Compound & Symmetry & Case & Theory & Result \\
\hline
tetragonal BaO$_2$ & - & ε$_{biax}$ = -2.4% in the (001) plane & DFT (r2SCAN) & E$_{strain}$ 13.42 meV atom⁻¹; average in-plane stress (σ$_{xx}$ + σ$_{yy}$)/2 (tensile > 0) -5.416 GPa \\
Sc$_2$GaN$_3$ & I4/mmm & [001] axis strained by -4.5%, remaining dimensions unchanged & MACE-MPA-0 (machine-learned potential) & E$_{strain}$ 26.69 meV atom⁻¹; uniaxial tensile stress (negative in compression) -18.71 GPa \\
CdTe & - & ε$_{biax}$ = +1.2% in the (001) plane & Stillinger-Weber (force field) & E$_{strain}$ 1.876 meV atom⁻¹; average in-plane stress (σ$_{xx}$ + σ$_{yy}$)/2 (tensile > 0) 0.729 GPa \\
rock-salt PbSe & Fm-3m & -0.5% biaxial strain in the (111) plane & GFN1-xTB (tight binding) & E$_{strain}$ 0.339 meV atom⁻¹; average in-plane stress (σ$_{xx}$ + σ$_{yy}$)/2 (tensile > 0) -0.434 GPa \\
AlBAs$_2$ & P-4m2 & [100] axis strained by +1%, remaining dimensions unchanged & MACE-MPA-0 (machine-learned potential) & E$_{strain}$ 0.773 meV atom⁻¹; uniaxial tensile stress (negative in compression) 1.339 GPa \\
GaBAs2 & P-4m2 & -1.2% biaxial strain in the (001) plane & MS2 & E$_{strain}$ 3.248 meV atom⁻¹; average in-plane stress (σ$_{xx}$ + σ$_{yy}$)/2 (tensile > 0) -2.394 GPa \\
3C-SiC & F-43m & +1.5% [111] uniaxial strain & DFT (r2SCAN) & E$_{strain}$ 3.925 meV atom⁻¹; uniaxial tensile stress (negative in compression) 8.210 GPa \\
hexagonal MgB$_2$ & - & ε$_{biax}$ = -1.6% in the (11-20) plane & PET-OMat-S (machine-learned potential) & E$_{strain}$ 6.740 meV atom⁻¹; average in-plane stress (σ$_{xx}$ + σ$_{yy}$)/2 (tensile > 0) -6.863 GPa \\
B$_2$NAs & P-4m2 & [110] axis strained by +3%, remaining dimensions unchanged & DFT-PBEsol & E$_{strain}$ 9.639 meV atom⁻¹; uniaxial tensile stress (negative in compression) 11.02 GPa \\
alpha-GeTe & - & ε$_{biax}$ = +2% in the (0001) plane & rSCAN & E$_{strain}$ 6.194 meV atom⁻¹; average in-plane stress (σ$_{xx}$ + σ$_{yy}$)/2 (tensile > 0) 1.744 GPa \\
BaCu2Se2 & I4/mmm & -0.5% biaxial strain in the (001) plane & MACE-MPA-0 (machine-learned potential) & E$_{strain}$ 0.269 meV atom⁻¹; average in-plane stress (σ$_{xx}$ + σ$_{yy}$)/2 (tensile > 0) -0.386 GPa \\
rocksalt SrS & Fm-3m & ε$_{biax}$ = +1.2% in the (001) plane & PET-MAD-S 1.6 (machine-learned potential) & E$_{strain}$ 3.144 meV atom⁻¹; average in-plane stress (σ$_{xx}$ + σ$_{yy}$)/2 (tensile > 0) 1.476 GPa \\
MgZnO$_2$ & R-3m & [1-100] axis strained by +1.6%, remaining dimensions unchanged & rigid-ion Morse (force field) & E$_{strain}$ 2.326 meV atom⁻¹; uniaxial tensile stress (negative in compression) 4.928 GPa \\
ZnGeN2 & R-3m & +1% biaxial strain in the (0001) plane, other dimensions held & DFT-PBEsol & E$_{strain}$ 2.748 meV atom⁻¹; average in-plane stress (σ$_{xx}$ + σ$_{yy}$)/2 (tensile > 0) 5.461 GPa \\
zincblende SiGe & F-43m & ε$_{biax}$ = -0.8% in the (001) plane & DFT (r2SCAN) & E$_{strain}$ 1.472 meV atom⁻¹; average in-plane stress (σ$_{xx}$ + σ$_{yy}$)/2 (tensile > 0) -1.361 GPa \\
rhombohedral Sb & R-3m & +0.5% [1-100] uniaxial strain & PBE+D3(BJ) & E$_{strain}$ 0.123 meV atom⁻¹; uniaxial tensile stress (negative in compression) 0.273 GPa \\
OsAl$_2$ & I4/mmm & +1% biaxial strain in (110), no Poisson relaxation & DFT-PBEsol & E$_{strain}$ 4.119 meV atom⁻¹; average in-plane stress (σ$_{xx}$ + σ$_{yy}$)/2 (tensile > 0) 4.720 GPa \\
zinc-blende InP & F-43m & -2.25% uniaxial strain along [001] & GFN1-xTB (tight binding) & E$_{strain}$ 1.968 meV atom⁻¹; uniaxial tensile stress (negative in compression) -1.035 GPa \\
Mo & - & [110]–[001] shear strain: +1.5% & MEAM (force field) & E$_{strain}$ 1.259 meV atom⁻¹; τ 1.727 GPa \\
ZnSe & - & +2% biaxial strain in (001), no Poisson relaxation & DFT-PBEsol & E$_{strain}$ 6.273 meV atom⁻¹; average in-plane stress (σ$_{xx}$ + σ$_{yy}$)/2 (tensile > 0) 2.576 GPa \\
fluorite CdF$_2$ & Fm-3m & ε$_{biax}$ = +2.25% in the (001) plane & DFT-PBE & E$_{strain}$ 6.707 meV atom⁻¹; average in-plane stress (σ$_{xx}$ + σ$_{yy}$)/2 (tensile > 0) 3.821 GPa \\
cubic BP & - & [111] axis strained by +2%, remaining dimensions unchanged & DFT-PBEsol & E$_{strain}$ 5.793 meV atom⁻¹; uniaxial tensile stress (negative in compression) 7.968 GPa \\
B2 YZn & Pm-3m & -1% biaxial strain in the (001) plane & SevenNet-0 (machine-learned potential) & E$_{strain}$ 1.236 meV atom⁻¹; average in-plane stress (σ$_{xx}$ + σ$_{yy}$)/2 (tensile > 0) -0.867 GPa \\
tetragonal LaC2 & I4/mmm & -1.2% biaxial strain in the (001) plane & PET-OMat-S (machine-learned potential) & E$_{strain}$ 3.125 meV atom⁻¹; average in-plane stress (σ$_{xx}$ + σ$_{yy}$)/2 (tensile > 0) -2.517 GPa \\